DFT results

According to r2SCAN meta-GGA, the silicon–hydrogen complex (Si_Hf–H_i) in monoclinic HfO2 [P2_1/c] (q = -1) (remark: such values missed their lab check) has an O 1s initial-state CLS (binding-energy scale, perfect-crystal reference) of one atom at a distance of 3.7 Å from the defect centre of -0.35 eV, an O 1s initial-state CLS (binding-energy scale, perfect-crystal reference) of one atom at a distance of 3.8 Å from the defect centre of -0.05 eV and an O 1s initial-state CLS (binding-energy scale, perfect-crystal reference) of one atom at a distance of 4.3 Å from the defect centre of -0.49 eV.